Computed values

When NaTi2CSb (P4/mmm) is calculated with MACE-MPA-0 (machine-learned potential) (remark: without LO-TO splitting), the highest-frequency Γ mode without LO–TO splitting is 379 cm^-1. When Al4CoPt (P4/mmm, no. 123) is calculated with r²SCAN, the DOS within ~0.2 eV of EF is 0.434 states/eV per atom. When ordered Sc0.5Ga0.5N (P-6m2, no. 187) is calculated with GGA-PBEsol, the ρ is 4.894 g/cm3, the ⟨dNN⟩ is 2.041 Å, the lattice parameter along the a axis is 3.535 Å, the c-axis lattice parameter is 4.473 Å and the mean Ga-site bond distance (CN = 5) is 2.119 Å. We ran GGA-PBEsol on HfN6Nb4Ta (Pm, no. 6) (under uniaxial strain of -2.4% in the [010] direction) (remark: doubtful: it relaxed to a cell whose proportions differ from the given one's by over 8%) and found that its DOS within ~0.4 eV of EF is 0.278 states/eV per atom, its ΔE vs. the undeformed cell is 10.76 meV atom⁻¹ and its uniaxial stress (+ tensile, − compressive) is -13.63 GPa.